Calculated properties

Lu5Sn3 (space group P63/mcm) (crystal structure from r2SCAN) was studied in HSE06, where its average Fermi velocity equals 3.56 ×10⁵ m/s. Within r2SCAN+rVV10//rev-vdW-DF2, the reaction Sc(acac)3(g) + 6 Al(C2H5)3(g) → Al3Sc(s) + 3 Al(C2H5)2(acac)(g) + 12 C2H4(g) + 6 H2(g) (acac: acetylacetonate) (remark: this method missed its lab check, putting depositions too far uphill) is found to have a ΔE_el for the reaction of 9.69 eV, a thermodynamic driving force as ΔG of reaction at 200 °C, each gas at 1 bar of -0.22 eV, a thermodynamic driving force as ΔG of reaction at 300 °C, each gas at 1 bar of -1.95 eV and a thermodynamic driving force as ΔG of reaction at 400 °C, each gas at 1 bar of -3.66 eV. the gas-phase reaction AlBrCl2 → AlCl2 + Br was studied in RPBE//PBE0-D3(BJ) (remark: not checked against measurements), where its enthalpy of reaction at 298 K equals 370.2 kJ/mol. The reaction SiHCl3(g) → SiHCl2* + Cl* (dissociative adsorption; SiHCl2 goes to the C atom and Cl to the Si atom) at the two atoms of one dimer (bare Si and bare C) on otherwise hydrogen-covered silicon (001)-(2×1) surface (2.36 nm² surface cell) was studied in transition-state theory on r2SCAN+rVV10 (remark: this method missed its lab check on barriers), where its log10 k (s⁻¹) for barrier crossing from the adsorbed state, 800 °C equals 10.8 and its log10 k (s⁻¹) for barrier crossing from the adsorbed state, 1000 °C equals 11.0.